DFT results

| compound | symmetry | case | method | remark | vacancy–solute binding energy, positive for attraction [eV] |
|---|---|---|---|---|---|
| TiB2 | P6/mmm | Re diffusion by exchange with a vacancy, on Ti's site, paired with a vacancy of Ti | RPBE on r2SCAN geometries | not checked against measurements; may not be converged with the cell's size | 0.77 |
| Ta2AlC | P63/mmc | Y diffusion by exchange with a vacancy, starting from Y on Al's site and a vacancy of Al, whose lowest pair has Y moved to Ta's site | PBEsol on r2SCAN geometries | not checked against measurements; the host rearranges differently round the pair and the lone vacancy | 0.27 |